Simulation summary

hybrid DFT (HSE06) run on rutile GeO2 (P42/mnm), interstitial Pd (remark: a lower state may be missing; this method missed its lab check on levels) finished: emission width at 300 K (electron capture at charge +3) = 0.73 eV
hybrid DFT (HSE06) run on Ca-doped polar orthorhombic (Pca2_1) Hf0.5Zr0.5O2 with Ca on 3.12% of cation sites, compensating vacancies on 1.56% and uncompensated vacancies on 1.56% of the O sites, zero external stress, one Zr16Hf15CaO62 SQS supercell, one domain, index 1 for the long axis and 3 for the polar axis, pointing along P relative to fluorite (remark: not checked against measurements) finished: elastic constant C11 = 343 GPa, elastic constant C22 = 401 GPa, elastic constant C33 = 395 GPa, elastic constant C23 = 131 GPa, elastic constant C13 = 104 GPa, elastic constant C12 = 136 GPa
optB86b-vdW on r2SCAN geometries run on ruthenium monosilicide (Pm-3m, cubic), interstitial Na (Na_i) diffusion (remark: not checked against measurements) finished: migration barrier (in all three dimensions) = 2.94 eV, solution energy at the highest saddle (against bulk Na) = 10.03 eV
RPBE//r2SCAN+rVV10 run on PbF2 (bulk) (Fm-3m), etch reaction PbF2(s) + 2 H2(g) → PbH2(g) + 2 HF(g) (remark: only r2SCAN+rVV10 has a lab check's verdict) finished: overall reaction energy per atom removed = 3.49 eV
LAK on r2SCAN geometries run on amorphous oxide of In and Zn in the atomic ratio 1:5, O atom (bonded to 1 In and 3 Zn; 2.83 Å from the defect) at an O vacancy (charge 0; the missing O was bonded to 1 In and 3 Zn; nearest metals Zn at 1.7 Å, Zn at 1.7 Å, Zn at 1.7 Å, In at 2.5 Å and In at 3.4 Å) (remark: such values missed their lab check; a learned potential made the glass) finished: quadrupole coupling C_Q of ¹⁷O = 0.91 MHz
TASK on r2SCAN+rVV10 geometries run on antimony-doped 2H-MoTe2 (P63/mmc) at a doping level of 5.4×10²⁰ atoms/cm³ (2.08% Te-site substitution), layered bulk, neutral dopants in a periodic supercell, undoped r2SCAN+rVV10 lattice parameters, without SOC (remark: the same calculation in HSE06 missed its lab check; the mass is rough, as the band is strongly mixed; the sampled k-points may miss some valleys) finished: optical effective mass of the holes = 1.09 m_e, unscreened plasma energy = 0.827 eV
RPBE on rescaled r2SCAN geometries run on single N atom inserted into amorphous Ta50N32O18, averaged over structural models, ZPE neglected (remark: not checked against measurements; a site's energy may be too low, if the glass itself settled; a most stable site has a host atom moved to another place, and a lower one may have been missed; a cell of the glass isn't fully settled; a learned potential made the glass) finished: solution energy at the most stable site (per atom, from N2 gas) = -1.77 eV
r2SCAN+rVV10 on rescaled PBEsol geometries run on titanium (P6_3/mmc, hexagonal), close-packed steps, alternately of type A and type B, between (0001) terraces, average of the two alternating single-layer steps on the unreconstructed stepped (0 1 -1 11) surface with 13.8 Å wide terraces (remark: run without spin, though a magnetic state lies lower; such dipoles came out smaller than the few measured ones) finished: step dipole moment per period (positive if it lowers the work function) = 0.434 D
hybrid DFT (HSE06) run on a Si vacancy near the interface of SiO2 on 4H-SiC(11-20), 5.3 Å into the 4H-SiC from interface 1, at a site bonded to 4 C (remark: one site in one model; the defect moves or rebonds away from this site; this method missed its lab check; includes rebonding) finished: mass-weighted displacement ΔQ between the charge states (+1/-1) = 9.6 amu^½ Å
ωB97M-V//ωB97X-D3(BJ) run on gas-phase dissociation CoH(iPr-amd) → CoH + iPr-amd, iPr-amd: N,N'-diisopropylacetamidinato (remark: not checked against measurements; the double hybrid and the other functionals disagree) finished: bond dissociation energy at 0 K = 3.53 eV
DFT (r2SCAN) run on amorphous oxide of In and Ga in the atomic ratio 1:2, Ga atom (neighbours O at 1.87, 1.90, 1.98, 2.00 and 2.09 Å; nearest metal In at 3.08 Å; 2.7 Å from the defect) at interstitial H (charge +1; as a hydroxyl; nearest metals Ga at 2.3 Å, In at 2.4 Å, In at 2.6 Å, Ga at 2.7 Å and In at 2.9 Å) (remark: not checked against measurements; a learned potential made the glass; without the cell's charged background, about 0.2 eV higher per unit of positive charge; with the core hole its sign may differ) finished: initial-state Ga 1s binding-energy shift (relative to its element's mean in the defect-free film) = -0.04 eV, initial-state Ga 1s binding-energy shift (relative to the same atom without the defect) = 0.24 eV
LC-ωPBE-D3(BJ)/SMD//B3LYP-D4 run on the aqueous cleavage of the Si-O bond of Si(OH)3-OSi(CH3)3 (a cluster model of a silylated oxide or low-k film) by water (helped by H3PO4), 3 further explicit waters, etchant at 1 mol/L, associative path (remark: this method missed its lab check) finished: Gibbs energy barrier at 25 °C (largest rise from the reactants or any minimum reached first) = 83.6 kJ/mol, log10 of the Eyring rate per bond in s⁻¹ (25 °C, 1 mol/L of etchant) = -1.9
optB86b-vdW on r2SCAN geometries run on dipalladium silicide (P-62m, hexagonal), Mo substituting for Si, most stable of the symmetry-inequivalent sites, chemical-potential limits from the pure elements or the onset of spontaneous vacancies, other compounds neglected (remark: not checked against measurements) finished: solution energy (Pd-rich, Mo from bulk Mo) = 1.39 eV, solution energy (Si-rich, Mo from bulk Mo) = 3.41 eV
DD-PBE0 on HSE06 geometries run on elemental silicon, substitutional Au impurity complexed with a vanadium interstitial, charge -1, spin 3/2, about C3v symmetry, nucleus: Si with 4 Si at 2.34 to 2.36 Å, 5.97 Å from the atom with the most spin, mean of 3 alike (remark: sensitive to the k-mesh) finished: net spin on the atom (in its Voronoi cell) = 0.013 electrons
rev-vdW-DF2 run on solid Zr(C15H28N3)2(NMe2)2 (C15H28N3 has SMILES CN(C)C(=NC1CCCCC1)[N-]C1CCCCC1), molecular crystal, sp. gr. P21/c, Z(primitive) = 4 finished: mean Zr-N bond length = 2.241 Å, shortest intermolecular H-H contact = 2.13 Å, shortest intermolecular C-H contact = 2.71 Å, shortest intermolecular C-C contact = 3.58 Å
rev-vdW-DF2 run on reaction Ir(MeCp)(cod)* → Ir(cod)* + (MeCp)* on Ir(211) precovered with 7.7 O per nm², 1.82 nm² cell, cod: 1,5-cyclooctadiene (remark: this method missed its lab check on clean surfaces' barriers) finished: energy of the transition state relative to the gas-phase reactant = -2.08 eV
DFT-LDA run on wurtzite BeO with Mg on 16.7% of the cation sites, stress-free, one quasi-random Be40Mg8O48 cell, uniform polarization reversal through the layered hexagonal structure (remark: the same calculation in r2SCAN+rVV10 missed its lab check; real films switch at far lower fields) finished: intrinsic coercive field from the path's steepest slope (forward) = 42.8 MV/cm, intrinsic coercive field from the path's steepest slope (backward) = 42.5 MV/cm
CCSD(T)//ωB97X-D3(BJ) run on exchange reaction PtF6(g) + SiH2Cl2(g) → PtHF5(g) + SiHCl2F(g) (remark: not checked against measurements; a large T1 diagnostic; a species has a lower, rearranged form; strong spin-orbit coupling is left out) finished: reaction enthalpy at 298 K = -235.1 kJ/mol
rev-vdW-DF2 run on inward migration of atomic nitrogen at the (111) surface of molybdenum, weakest-bound atom of a 5.8 atoms/nm² N adlayer (3 per supercell), from its preferred adsorption site to its preferred subsurface site in the top 2.15 Å, others still adsorbed (remark: not checked against measurements) finished: overall barrier (without zero-point energy) = 2.54 eV, zero-point correction to the barrier = 0.01 eV, rate prefactor (300 °C) = 4.3e+12 s⁻¹
hybrid DFT (HSE06) run on baddeleyite (zirconium(IV) oxide), Mg substituting for Zr complexed with N substituting for O, charge +2, spin 1/2, on the O site with 3 Zr at a mean 2.09 Å, about C1 symmetry, nucleus: Zr with 7 O at 2.09 to 2.28 Å, 3.31 Å from the atom with the most spin (remark: the isotropic part is numerically unsure by about 3 MHz; the isotropic part lacks core polarization) finished: isotropic ⁹¹Zr hyperfine coupling a = -17.1 MHz
r2SCAN+rVV10 run on hydroxylated MgO(111) with 13.1 OH per nm² in bridging sites, etch step *Mg + *OH + HF(g) + H2O(g) → *Mg-F + H2O(g) + H2O(g) (HF turning OH into H2O, with H2O as the proton's relay), in-plane cell area of 0.91 nm² finished: length of the new Mg-F bond in the product = 1.99 Å
HSEsol run on A-type lanthanum sesquioxide, Hf substituting for La complexed with a native O interstitial, lowest-energy configuration for each charge state (remark: not checked against measurements) finished: relaxation volume (charge +2, Fermi level at the valence band top) = 7.1 Å³, relaxation volume (charge +2, Fermi level at the conduction band bottom) = 7.4 Å³
r2SCAN+rVV10 run on a shorted capacitor of polar (Pca21) Hf0.5Zr0.5O2 (001) between Nb(110) electrodes, 8 cation planes thick, ordered alloy, bcc Nb strained to fit the film, abrupt single-domain model, polarization counted from cubic fluorite (remark: this method missed its lab check; includes any change in the interface's bonding) finished: change in the electron barrier on polarization switching (pointing away from the electrode minus toward it) = 0.06 eV, effective screening length = 0.005 Å
B2GP-PLYP-D3(BJ)//ωB97X-D3(BJ) run on gas-phase dissociative electron attachment e⁻ + Nb(O)Et3 → NbEt3 + O⁻ (remark: not checked against measurements) finished: thermochemical threshold energy at 0 K = 6.74 eV